Simulation summary

With HSE06 (relaxed in HSE06), we obtain for O interstitial in amorphous In-Zn-O (In:Zn = 2:1) (at a site where it rests at charge 0 as a peroxide ion, with O bonded to In at 2.16 Å, In at 2.36 Å, In at 2.43 Å, In at 2.57 Å, and O bonded to In at 2.20 Å, In at 2.31 Å, Fermi level at the conduction band minimum, against ½O2) (remark: a learned potential made the glass; not checked against measurements, and a related check on crystals missed; one site in one model; includes a lasting rearrangement of the glass) a defect formation energy, q = 0 of 0.92 eV. With ωB97M-V/C-PCM//B3LYP-D4 with no outer waters, we obtain for [La(C<sub>6</sub>H<sub>4</sub>O<sub>2</sub>)(H<sub>2</sub>O)<sub>7</sub>]^+ + C<sub>6</sub>H<sub>4</sub>O<sub>2</sub>^2- = [La(C<sub>6</sub>H<sub>4</sub>O<sub>2</sub>)<sub>2</sub>(H<sub>2</sub>O)<sub>5</sub>]^- + 2 H<sub>2</sub>O (aqueous) (ligand, in any protonation state: catecholate) (remark: the same calculation in ωB97M-V/SMD missed its lab check) a common logarithm of the equilibrium binding constant at 25 °C of 26.3. Calculations on the bond-breaking step CH<sub>3</sub>CH<sub>2</sub>I* → CH<sub>2</sub>CH<sub>2</sub>I* + H* on iodine-precovered iridium (111), 4.8 I nm⁻² (slab cell with a surface area of 1.03 nm²) with harmonic transition-state theory on RPBE//rev-vdW-DF2 (remark: the layer rearranges into a higher form than its reference, and a lower one may exist) yield a base-10 logarithm of the per-site reverse rate constant in s⁻¹ at 300 °C and unit coverages of 6.0 and a log10 of the probability of reaction per impinging gas molecule at 300 °C, provided the layer does not block it of -21.1. With r²SCAN+rVV10, we obtain for layered hexagonal ZnO doped with 8.33 cat% Ca, held flat (-1% biaxial strain relative to the wurtzite phase's (0001) plane, one Zn<sub>44</sub>Ca<sub>4</sub>O<sub>48</sub> SQS cell) an effective coordination of Zn atoms of 3.4, a mean bond distance of Zn to its bonded neighbours of 1.916 Å, an effective coordination of Ca atoms of 4.8, a mean bond distance of Ca to its bonded neighbours of 2.210 Å, an effective coordination of O atoms of 3.3 and a mean bond distance of O to its bonded neighbours of 1.927 Å. Calculations on an O atom (bonded to 2 In, 1 Ga and 1 Zn; 3.98 Å from the defect) at interstitial H (charge +1; as a hydroxyl; nearest metals Ga at 2.4 Å, In at 2.6 Å, Ga at 2.7 Å, Ga at 3.1 Å and Ga at 3.2 Å) in amorphous In-Ga-Zn oxide (In:Ga:Zn = 3:2:1) with LAK on r²SCAN geometries (remark: such values missed their lab check; a learned potential made the glass; includes a lasting rearrangement of the glass) yield a ¹⁷O quadrupole coupling constant (C_Q) of 4.52 MHz. Calculations on Ni<sub>Mg</sub> in rock salt MgO (total spin moment of 0 μB in the +2 charge state and 1 μB in the +1 charge state) with r²SCAN (remark: such values missed their lab check) yield an emission linewidth at 0 K for electron capture by the +2 charge state of 0.67 eV. Calculations on the reaction Si-Si + HBr → Si-Br + H-Si of one molecule with one Si-Si bond in hydrogenated amorphous silicon carbide (SiC:H) with 42% H (modelled as Si40C44H60) (at one 2.31 Å bond picked as typical, with the attacked Si bonded to 1 H, 2 C and 1 Si, and the leaving Si to 2 C and 2 Si at angles of 103°, 113° and 114° to the bond) with r²SCAN+rVV10 (remark: barely checked against measurements; the glass is a bond-switching model; other bonds change too; probably about 0.2 eV too low, to judge by coupled cluster on molecules; the highest of 2 saddles) yield a transition-state energy relative to the gas-phase molecule and pristine glass of 1.75 eV and a transition-state energy above the molecule's lowest state beside the bond of 1.38 eV. Calculations on OH⁻-induced splitting of SiH<sub>2</sub>(GeH<sub>3</sub>)-GeH<sub>3</sub> (SiGe model cluster) at its Si–Ge bond under aqueous conditions (1 M etchant, 6 more waters treated explicitly, associative channel) with ωB97M-V/SMD//B3LYP-D4 (remark: this method missed its lab check) yield a ΔG<sub>RC</sub> relative to isolated reactants (T = 25 °C) of 29.4 kJ mol⁻¹, a ΔG of TS1 for Si-O bond formation at 25 °C with respect to the separate reactants of 51.2 kJ mol⁻¹, a free energy of intermediate 1 (adduct) at 25 °C with respect to the separated reactants of 20.5 kJ mol⁻¹, a Gibbs free energy of TS2 (Si–Ge bond cleavage) relative to the separated reactants at 25 °C of 54.6 kJ mol⁻¹, a G(INT2) − G(separated reactants) at 25 °C (bond broken, new group on the center) of 12.7 kJ mol⁻¹ and a ΔG(TS3, H transfer) vs. separated reactants at 25 °C of 22.8 kJ mol⁻¹. With r²SCAN, we obtain for a recoiling Si atom in Si2N2O (sinoite structure, axes c < b < a, bonded to 3 N and 1 O, 200-atom cell at 0 K, kicked along [-0.25 0.69 1], 46° from pointing at a bonded neighbour, on a line that passes 0.5 Å from the O atom 3.3 Å ahead, one trajectory after a recoil of 46.9 eV) (remark: not checked against measurements) an excess energy of the relaxed damaged cell over the undamaged cell of 8.22 eV. With HSE06 on r²SCAN geometries, we obtain for an O atom (bonded to 3 Ga; 3.26 Å from the defect) at interstitial H (charge -1; as a hydroxyl; nearest metals Ga at 2.4 Å, Ga at 2.5 Å, Ga at 2.8 Å, Ga at 3.0 Å and Ga at 3.0 Å) in amorphous Ga2O3 (remark: such values missed their lab check; a learned potential made the glass; metals trap two of the electrons; includes a lasting rearrangement of the glass) a ¹⁷O quadrupole coupling constant (C_Q) of 5.10 MHz. With r²SCAN, we obtain for Nb<sub>Al</sub> in Ru<sub>2</sub>Al<sub>3</sub> [I4/mmm] (most stable of the symmetry-inequivalent sites, chemical-potential limits from the pure elements or the onset of spontaneous vacancies, other compounds neglected) (remark: not checked against measurements) a solution energy of Nb under Ru-rich conditions, relative to bulk Nb of -1.17 eV and a solution energy of Nb under Al-rich conditions, relative to bulk Nb of 0.10 eV. With HSE06 ΔSCF on r²SCAN geometries, we obtain for an O atom (neighbours In at 2.05 Å (which has 5 O), In at 2.16 Å (5 O), Zn at 2.16 Å (5 O), Zn at 2.30 Å (4 O); 2.85 Å from the defect) at an O vacancy holding one H (charge +1; as H on metal; the missing O was bonded to 2 In and 1 Zn; nearest metals Zn at 1.9 Å, In at 2.2 Å, In at 2.5 Å, Zn at 3.2 Å and In at 3.2 Å) in amorphous oxide of In and Zn in the atomic ratio 5:1 (remark: not checked against measurements; a learned potential made the glass; without the cell's charged background, about 0.2 eV higher per unit of positive charge) an E<sub>B</sub>(O 1s) − ⟨E<sub>B</sub>(O 1s, defect-free film)⟩ of -0.07 eV. With HSE06 on r²SCAN geometries, we obtain for the O atom (of those within 4 Å) whose 1s level changes most at an O vacancy (charge 0) in amorphous InGaZnO<sub>4</sub> generated with a cooling rate of 3 K/ps (remark: such values missed their lab check; a learned potential made the glass; some sites may ionize in a larger cell; some sites include a lasting rearrangement of the glass) an average absolute ¹⁷O quadrupole coupling constant C_Q for 31 sites of 4.09 MHz, a smallest magnitude of C_Q = e²qQ/h for ¹⁷O among 31 sites of 1.50 MHz, a maximum absolute nuclear quadrupole coupling constant C_Q of oxygen-17 among 31 sites of 5.86 MHz, a SD (1σ) of abs(C_Q) for ¹⁷O over 31 sites of 1.23 MHz and a mean magnitude of the ¹⁷O quadrupolar coupling constant C_Q over the 5 sites coordinated by 1 In and 2 Ga of 5.35 MHz. Calculations on the band of the bend of OH bonded to Si (mixed with the motion of the slab's own bonds; the 3rd highest in wavenumber of 3 such; one mode per cell) at the reacting site before the step O-H* + O-MoOCl3* → (O)2MoOCl2* + HCl (earlier: MoOCl4 binds at O-H and loses Cl as HCl) on amorphous SiO<sub>2</sub> with a surface OH density of 4.1 nm⁻² (1.5 nm² per periodic cell) with rev-vdW-DF2 (remark: not checked against measurements; one small patch, and a learned potential made the glass) yield an integrated IR absorption intensity per cell, polarised along the surface normal of 0.6 km/mol. Calculations on the H-transfer step from adsorbed NHNH to the Rh(100) surface, NHNH* → NHN* + H* with RPBE//rev-vdW-DF2 (remark: not checked against measurements) yield a ΔE<sub>rxn</sub> (species adsorbed separately) of 0.11 eV. Calculations on an ordered alloy with Sc substituting for 1 of 6 Ga atoms in GaN [P6<sub>3</sub>mc] (WZ structure, P31m Ga<sub>5</sub>ScN<sub>6</sub> cell, charge state q = 0, (10-10)[-12-10] shear loading, other σ<sub>ij</sub> = 0) with r²SCAN yield a ΔV/V<sub>0</sub> at shear strain γ = 1.4% of 0.0 %, a ΔV/V<sub>0</sub> at shear strain γ = 3.5% of 0.0 %, a ΔV/V<sub>0</sub> at shear strain γ = 7% of -0.2 %, a ΔV/V<sub>0</sub> at shear strain γ = 10.5% of -0.3 %, a ΔV/V<sub>0</sub> at shear strain γ = 14% of -0.7 % and a ΔV/V<sub>0</sub> at shear strain γ = 17.5% of -1.2 %.